Simulation summary

An atomically thin sheet of 4H-CdI2 (P63mc) (1 ML) was studied in r2SCAN+D4, where its ionization potential (IP) equals 6.6 eV.
Within PBEsol, a neutral Mn-on-Mg antisite defect (site 3 of 3) in trigonal MgMnTe2 (P3m1) (supercell of 36 atoms) is found to have a mean radial displacement of the defect's first coordination shell (positive outward) of -0.075 Å and a maximum displacement of a host atom from its unrelaxed position of 0.080 Å.
Measurements on CdSiAs2 (I-42d) find a = 5.885, c = 10.881 Å (chalcopyrite, 298 K) and a density of 5.12 g/cm³ (chalcopyrite, 298 K, X-ray). chalcopyrite CdSiAs2 (I-42d) was studied in PBE, where its lattice parameter a equals 5.978 Å, its cell length c equals 11.10 Å, its crystallographic density Dx equals 4.863 g/cm3, its average nearest-neighbor distance ⟨dNN⟩ equals 2.465 Å and its shortest interatomic distance equals 2.396 Å.
Within optB88-vdW, an atomically thin sheet of monoclinic Bi3SbSeTe5 (Cm) (1 ML) is found to have a hole conductivity effective mass (directional harmonic mean) of 0.460 mₑ.
cubic Na4Br3Cl (Pm-3m) was studied in PBEsol, where its crystallographic density Dx equals 3.054 g/cm3, its average nearest-neighbor distance ⟨dNN⟩ equals 2.922 Å, its lattice parameter a equals 5.844 Å, its avg. distance from Cl to its 6 NNs equals 2.922 Å and its avg. distance from Br to its 6 NNs equals 2.922 Å.
Within WC, the (110) face of tetragonal LiCoO2 (P4/mmm) (8.3-Å-thick slab) is found to have a net magnetization of 0.6 μB/atom.
The (11-20) surface of TaSiC2 (P3m1) (4.8 Å film) was studied in PBE, where its N(E) within ~0.2 eV of EF equals 0.313 states/eV per atom.
Within SCAN, a neutral vacancy on the Ti sublattice in monoclinic TiAl3 (C2/m) (titanium-rich, 24 atoms/cell) (remark: doubtful: it includes the strain energy of another functional's geometry) is found to have a formation enthalpy of 2.3 eV.
A neutral vacancy on the O sublattice (next to 1 Sn and 1 Ti) in orthorhombic Ba2SnTiO6 (Amm2) (supercell of 30 atoms) was studied in HSEsol, where its computed max. energy gap near EF equals 2.138 eV and its computed highest occupied to lowest unoccupied eigenvalue gap equals 2.138 eV.
Within r²SCAN, the (11-20) face of rhombohedral PbSnSeTe (R3m) (4.4-Å-thick slab) is found to have an average nearest-neighbor distance ⟨dNN⟩ of 2.827 Å, a film thickness (nucleus to nucleus) of 2.110 Å and a shortest interatomic distance of 2.746 Å.
Within mBJ, ZnGeN2 (R3m) is found to have a computed highest occupied to lowest unoccupied eigenvalue gap of 0.000 eV.
Within r²SCAN, a Zn substitutional on Li in cubic LiSrTiH6 (F-43m) (substituted fraction x = 1/4) is found to have a net spin magnetization integrated over the cell of 5 μ_B and a largest local spin magnetic moment μ_spin of 0.673 μ_B.
The (11-20) surface of O3-NaCoO2 (R-3m) (4.3 Å film) was studied in PBEsol, where its vacuum work function equals 3.5 eV.
A P substitutional on C in orthorhombic Si2CGe (Pmn21) (doped with 12.5% phosphorus) was studied in PBEsol, where its lattice parameter a equals 3.500 Å, its b equals 7.168 Å, its cell length c equals 4.882 Å, its average nearest-neighbor distance at the 4-coordinate dopant site equals 2.278 Å and its relative variation of the volume per atom equals 4.168 %.
Within PBE, the (0001) face of hexagonal WRh3 (P63/mmc) (6.5-Å-thick slab) is found to have a surface energy σ of 2.6 J/m^2.
Within r²SCAN, In2Ga4As3P3 (Cm) is found to have a ΔHf of -0.4 eV per atom.